Sr4Ir2CoPt (Pm, no. 6) / SevenNet-l3i5 (machine-learned potential) / volume 33.4 A^3/atom
Mo4As3P (Pm, no. 6) / HSEsol / volume 15.2 A^3/atom
Ga5ScN6 (Pmm2, no. 25) / HSE06 hybrid DFT / volume 11.9 A^3/atom
MnFeAl (P4/nmm) / r2SCAN meta-GGA (remark: doubtful) / volume 13.3 A^3/atom
Ag2CuNTe4 (P-42_1m, no. 113) / GGA-PBEsol / volume 24.7 A^3/atom
Y3Ga2Ge2 (C2/m, no. 12) / r2SCAN+D3(BJ) / volume 21.8 A^3/atom
Nb2WTiO8 (Cmmm, no. 65) / PET-OMAD-S (machine-learned potential) / volume 11.2 A^3/atom
Cs2HfBrCl4I (I4mm, no. 107) / PET-OMat-S+D3(BJ) (machine-learned potential) / volume 34.5 A^3/atom
CaCr2B6 (Immm) / MACE-MPA-0 (machine-learned potential) / volume 9.2 A^3/atom
CdInGaGeN4 (I-4, no. 82) / rSCAN / volume 13.2 A^3/atom
In3GaSe4 (Cm, no. 8) / MACE-MPA-0+D3(BJ) (machine-learned potential) / volume 28.9 A^3/atom
Cd2AgInS4 (Cm, no. 8) / GGA-PBEsol / volume 24.4 A^3/atom
BaZrPd2Sb2 (P-3m1) / PET-OMat-S (machine-learned potential) / volume 25.2 A^3/atom
Au5Cu2 (C2/c, no. 15) / GGA-PBEsol / volume 15.5 A^3/atom
Mg4Pd5Bi (P4/mmm, no. 123) / GGA-PBEsol / volume 16.6 A^3/atom
Fe3CoPtNi3 (Pmm2) / GGA-PBEsol / volume 11.4 A^3/atom